Computed values

1. orthorhombic Rh2Si (011) (Pnma), outer planes as cut: Rh2/Si2/Si2/Rh2 at depths of 0.0/0.1/1.1/1.3 Å, axes: 5.5 × 3.9 × 7.4 Å: RPBE//rev-vdW-DF2 (remark: not checked against measurements) surface energy (at mid-range chemical potentials) 1.78 J/m²
2. Mo(110) with 0.9 F per nm² on its terrace, etch step *MoF + *F → MoF2(g) (the Mo is an adatom, and takes F from the terrace), 1.12 nm² cell: r²SCAN+rVV10 Bader charge of the reacting F atom at the transition state -0.75 e
3. a free-standing (011) film of 7 cation layers cut from non-polar orthorhombic (Pbcn) HfO2, indexed on a 4.9 × 5.7 × 5.2 Å cell, bare: r²SCAN+rVV10 (remark: not checked against measurements) surface energy (mean of both faces) 2.06 J/m², energy relative to the bulk monoclinic (P21/c) phase 816.4 meV per cation, energy of the crystal that it was cut from relative to the bulk monoclinic (P21/c) phase 120.4 meV per cation, magnitude of the difference between its faces' vacuum levels 0.00 eV
4. originally adsorbate-free amorphous InGaZnO4 following oxygen-to-bromine exchange (6.0 O removed per nm², 2 Br added per O removed), reaction O(surface) + 2 HBr(g) → 2 Br(surface) + H2O(g), cell area 1.16 nm²: rev-vdW-DF2//r²SCAN+rVV10 (remark: not checked against measurements; a rebuilt layer, which a real surface needn't reach; one patch of a glass that a learned potential made) mean reaction energy (from zero up to this coverage) -2.14 eV, mean reaction energy (from 3.4 per nm² up to this coverage) -1.61 eV
5. gaseous NSi2H6, name: disilylaminyl radical: ωB97M-V//ωB97X-D3(BJ) (remark: not checked against measurements) vertical ionization energy 9.82 eV, adiabatic ionization energy (the cation is rearranged) 5.74 eV, vertical electron affinity 2.44 eV, anion vertical detachment energy 3.45 eV
6. CF3 adsorbed on Rh(111) precovered with 4.0 CO per nm², 1.01 nm² cell: rev-vdW-DF2 shortest bond from adsorbate C to surface Rh 2.04 Å, F-C bond length within the adsorbate 1.37 Å
7. aqueous [Ni(C5H7O2)(OH)(H2O)3], octahedral, triplet, ligand bound by 2 carbonyl O; ligand, in any protonation state: acetylacetonate: B3LYP-D4/C-PCM with 12 explicit outer waters mean bond length from Ni to the ligand's carbonyl O 2.053 Å, mean bond length from Ni to hydroxide 2.044 Å, mean bond length from Ni to water 2.145 Å, number of hydrogen bonds donated to the outer waters 6, number of hydrogen bonds accepted from the outer waters 7
8. bare TiN(100) surface, reaction Ru(chd)(CO)3 → Ru(chd)(CO)2* + CO* (Ru(chd)(CO)3 = tricarbonyl(1,3-cyclohexadiene)ruthenium) at a full inhibitor layer of butanal (bound by butanal → C4H7O* + ½ H2; 5.6 per nm²), 1.78 nm² surface unit cell, gas-phase pressure of 10 Pa: transition-state theory on r²SCAN+rVV10 (remark: not checked against measurements; a structure isn't fully relaxed; from a constrained structure, not a true saddle; its electronic state is in doubt; the final products' energy is unknown; with estimated vibrations) log10 of the net rate per site in s⁻¹, ignoring competing reactions (150 °C) -59.4, log10 of the net rate per site in s⁻¹, ignoring competing reactions (250 °C) -48.6, log10 of the net rate per site in s⁻¹, ignoring competing reactions (350 °C) -41.2
9. O_i defect in amorphous In-Ga-Zn oxide, cation ratio In:Ga:Zn = 5:1:3, settles as a peroxide anion when the defect charge is 0, O coordination 1.87 Å (Ga) and 2.20 Å (In), partner O coordination 1.98 and 2.07 Å (both Zn): HISS (remark: a learned potential made the glass; not checked against measurements, and a related check on crystals missed; one site in one model) transition level below conduction band (0/-2) 0.94 eV, transition level above valence band (0/-2) 2.13 eV
10. the gas-phase reaction Mo(CO)5(N2) → Mo(CO)5 + N2: ωB97M-V//PBE0-D3(BJ) (remark: this method missed its lab check) bond dissociation enthalpy at 298 K 76.2 kJ/mol, Gibbs energy of reaction at 298 K and 1 bar 33 kJ/mol, Gibbs energy of reaction at 500 K and 1 bar 3 kJ/mol, Gibbs energy of reaction at 700 K and 1 bar -27 kJ/mol
11. dissociation of adsorbed SiH into adsorbed H and Si on Si-terminated tetragonal WSi2(112): harmonic transition-state theory on optB88-vdW//rev-vdW-DF2 (remark: the same calculation in rev-vdW-DF2 missed its lab check on barriers) log10 of the forward rate constant in s⁻¹ (200 °C) 9.7, log10 of the forward rate constant in s⁻¹ (300 °C) 10.3, log10 of the forward rate constant in s⁻¹ (400 °C) 10.7, log10 of the backward rate constant in s⁻¹ (300 °C, per site at unit coverages) 6.8
12. gas-phase dissociation Ir(NMe2)⁺ → Ir⁺ + NMe2: ωB97M-V//ωB97X-D3(BJ) (remark: not checked against measurements; a ground state's spin is unsure) dissociation energy at 0 K 4.32 eV
13. gaseous H2Se, name: hydrogen selenide: PBE0-D3(BJ)//ωB97X-D3(BJ) vertical ionization energy 9.75 eV
14. C2H2 on Si-terminated TaSi2(10-12): detailed balance with unit sticking on r²SCAN+rVV10//rev-vdW-DF2 (remark: the same calculation in rev-vdW-DF2 missed its lab check on binding energies) log10 of the desorption rate constant in s⁻¹ (200 °C) -12.3, log10 of the desorption rate constant in s⁻¹ (300 °C) -7.2, log10 of the desorption rate constant in s⁻¹ (400 °C) -3.6
15. surface reaction Mo(NH2)Cl5(ads) → Mo(NH2)Cl4(ads) + Cl(ads) on the Mo/N-terminated (001) plane of β-Mo2N: rev-vdW-DF2 Mo-Cl distance in the transition state (breaking bond) 3.07 Å, magnitude of the transition state's imaginary frequency (rigid slab) 81 cm-1, net Bader charge on the adsorbate in the transition state -1.37 e, zero-point correction to the forward barrier -0.03 eV
16. decomposition of surface-bound CH3CHOH to surface-bound CH3CHO and hydrogen adatom on Ru(0001): r²SCAN+rVV10//rev-vdW-DF2 (remark: not checked against measurements) reaction energy (each species adsorbed separately) -0.54 eV
17. gas-phase addition MoO2(acac)2 + H2O → MoO(acac)2(OH)2, acac: acetylacetonate: transition-state theory with Eckart tunneling on r²SCAN-D4//ωB97X-D3(BJ) (remark: not checked against measurements; may be far slower at low pressure) log10 of the rate constant in cm³ molecule⁻¹ s⁻¹ (100 °C, high-pressure limit) -26.3, log10 of the rate constant in cm³ molecule⁻¹ s⁻¹ (200 °C, high-pressure limit) -23.8, log10 of the rate constant in cm³ molecule⁻¹ s⁻¹ (300 °C, high-pressure limit) -22.1, log10 of the rate constant in cm³ molecule⁻¹ s⁻¹ (400 °C, high-pressure limit) -20.9
18. β-Ga2O3 (C2/m), Te on O's site, on the O site with 3 Ga neighbours at a mean 1.91 Å, net spin 1 μB at charge +1 and 0 μB at charge 0: r²SCAN + one-dimensional multiphonon theory with HSE06 coupling (remark: one charge is never the lowest (negative U); the host also self-traps holes; such values missed their lab check badly, and real capture can be far faster) direct multiphonon capture cross-section at 300 K (hole capture at charge 0) 8.2e-16 cm²
19. H/Si(111) at a coverage of one H on every top-layer Si atom, etch step (*Si)3Si• + HBr(g) → (*Si)3SiBr + H(g) (the dangling bond taking Br from HBr), in-plane cell area of 1.15 nm²: HSE06-D3(BJ)//r²SCAN+rVV10 (remark: this method missed its lab check on barriers; semilocal DFT tends to lower or remove radicals' barriers) activation barrier (from the adsorbed state) 0.57 eV, transition-state energy (relative to the separated reactants) 0.27 eV, reverse barrier (from the adsorbed products) 0.16 eV, overall barrier (largest rise from any state to a later one, desorption included) 0.57 eV
20. the gas-phase reaction AsH2(vinyl) → AsH2 + vinyl: a collision-limit estimate on ωB97M-V//PBE0-D3(BJ) (remark: not checked against measurements) log10 of an upper bound on the high-pressure rate constant in s⁻¹ (200 °C) -14.1, log10 of an upper bound on the high-pressure rate constant in s⁻¹ (300 °C) -8.5, log10 of an upper bound on the high-pressure rate constant in s⁻¹ (400 °C) -4.5
21. polar orthorhombic (Pca21) HfO2 with Si on 6.25% of the cation sites, (111) film at -2% biaxial strain, one quasi-random Hf30Si2O64 cell: r²SCAN+rVV10 mean Bader charge of Si 3.31 e, mean Bader charge of Hf 2.72 e, mean Bader charge of O -1.38 e
22. a-SiO2 with a surface OH coverage of 4.1 per nm², reaction O-H* + MoCl5 → O-MoCl4* + HCl at a full inhibitor layer of tris(dimethylamino)(methyl)silane (bound by SiMe(NMe2)3 + H* → SiC5H15N2* + C2H7N; 1.4 per nm²), 1.45 nm² surface unit cell, gas-phase pressure of 10 Pa: transition-state theory on rev-vdW-DF2//r²SCAN+rVV10 (remark: not checked against measurements; from a constrained structure, not a true saddle; one patch of a glass that a learned potential made; the adsorbed precursor is ionized, so this holds only at about one per cell; the slab has a lower form; with estimated vibrations) Arrhenius activation energy of the reaction from the adsorbed state (400 °C) 0.64 eV, log10 of the rate constant of the reaction from the adsorbed state in s⁻¹ (400 °C) 7.4
23. hydroxylated m-ZrO2(-111) at a bridging OH coverage of 4.5 nm⁻², surface Zr atom (bonded to 6 O, and to N of the adsorbate; 1.5 Å below the adsorbate-free surface's top heavy atom; one of 2 alike) beside the adsorbed product of the step O-H* + ZrCp(NMe2)3 → O-Zr(C5H5)(NMe2)2* + HNMe2, adsorption density 0.75 nm⁻²: r²SCAN+rVV10 (remark: the product may have lower forms) shortest bond length Zr-O 2.08 Å, longest bond length Zr-O 2.30 Å, bond length Zr-N (to the adsorbate) 2.43 Å
24. the D023 Al3Zr(114) / 7.7 O atoms per nm² / D023 Al3Zr(114) junction, listed from the bottom up, close-packed rows parallel, the two leads aligned: r²SCAN (remark: an idealized interface) mean Bader charge of the interlayer's O atoms -1.75 e, shortest O-Al distance 1.75 Å, shortest O-Zr distance 2.12 Å
25. gas-phase reaction InMe2Cl + HF → InMe2F + HCl: PBE0-D3(BJ) (remark: not checked against measurements) reaction enthalpy at 298 K 52.4 kJ/mol, reaction entropy at 298 K and 1 bar 8 J/(mol K)
26. NiCl2(10-14), ligand transfer Cl* + HI → I* + HCl, which hands I to a top Ni atom (originally bonded to 5 Cl), 1.44 nm² cell: transition-state theory on rev-vdW-DF2//r²SCAN+rVV10 (remark: r2SCAN+rVV10 missed its lab check on barriers; the saddle may be that of another motion) log10 of the rate of crossing the barrier in s⁻¹ (from the gas at 1 Torr, per free site, 150 °C) -3.5, log10 of the rate of crossing the barrier in s⁻¹ (from the gas at 1 Torr, per free site, 250 °C) -2.4, log10 of the rate of crossing the barrier in s⁻¹ (from the gas at 1 Torr, per free site, 350 °C) -1.6, log10 of the rate constant of crossing the barrier in s⁻¹ (from the adsorbed state, 150 °C) 1.9, log10 of the rate constant of crossing the barrier in s⁻¹ (from the adsorbed state, 250 °C) 3.8, log10 of the rate constant of crossing the barrier in s⁻¹ (from the adsorbed state, 350 °C) 5.0
27. e + GeH(NH2) → NH2 + GeH+ + 2e (dissociative ionization, gas phase): r²SCAN-D4//ωB97X-D3(BJ) (remark: not checked against measurements) thermochemical threshold energy at 0 K 11.65 eV
28. a single Cu adatom on two layers of pseudomorphic Co on Cu(111): RPBE (remark: the same calculation in r2SCAN+rVV10 missed its lab check on metal adatoms; the added element's arrangement is assumed) adsorption energy from the free atom (negative if bound) -2.555 eV
29. amorphous In-Zn oxide (In:Zn = 2:1), In atom (bonded to 5 O; 3.90 Å from the defect) at interstitial H (charge -1; as H on metal; nearest metals Zn at 1.7 Å, In at 2.0 Å, Zn at 2.7 Å, In at 2.8 Å and In at 3.2 Å): LAK on r²SCAN geometries (remark: such values missed their lab check, which had only other elements; a learned potential made the glass; usually not the lowest form at this charge) quadrupole coupling C_Q of ¹¹⁵In -201 MHz
30. SiO2 on Si0.5Ge0.5(001) pseudomorphic to Si, Si dangling bond (backed by two Si and one Ge, a model of the Pb1 centre) near the interface, 1.0 Å into the Si0.5Ge0.5 from interface 1, total charge 0, reaction: Si• + H2 → Si-H + H: r²SCAN+rVV10 + transition-state theory with a kT/h prefactor (remark: one path at one site in one model; the same calculation in HSE06 missed its lab check) log10 of the zero-point-corrected forward rate per second (at 125 °C) -0.9, log10 of the zero-point-corrected forward rate per second (at 400 °C) 5.0
31. amorphous In-Ga-O with In:Ga = 1:1, O atom (of those within 4 Å) whose 1s level changes most at interstitial H (charge -1): LAK ΔSCF on r²SCAN geometries (remark: not checked against measurements; a learned potential made the glass; some sites include a lasting rearrangement of the glass; most sites probably have a lower form) scatter (1σ) of the core-level O 1s binding-energy shift (over 16 sites) 0.40 eV
32. amorphous InGaZnO_x (In/Ga/Zn molar ratio 2/1/2), Zn atom (bonded to 4 O; 3.24 Å from the defect) at interstitial H (charge -1; as a hydroxyl; nearest metals Zn at 2.6 Å, In at 2.7 Å, In at 2.7 Å, Zn at 2.9 Å and In at 2.9 Å): r²SCAN (remark: not checked against measurements; a learned potential made the glass; it may ionize in a larger cell; metals trap two of the electrons, and in HSE06 such forms are almost never as stable as charge +1; without the cell's charged background, about 0.2 eV higher per unit of positive charge; with the core hole its sign may differ) initial-state Zn 1s binding-energy shift (relative to its element's mean in the defect-free film) -0.19 eV, initial-state Zn 1s binding-energy shift (relative to the same atom without the defect) -0.03 eV